Computed values

We ran PBEsol on AgCu2I4 [I-4] and found that its density of states within about 0.4 eV of the Fermi level is 0.685 states/eV per atom. We ran LDA on MnCo2Al [Fm-3m] and found that its density of states within about 0.2 eV of the Fermi level is 0.536 states/eV per atom, its mean Fermi velocity is 1.460 10⁵ m/s, its spin polarisation near the Fermi level is 90.51 % and its largest spin moment on one atom is 2.501 μB.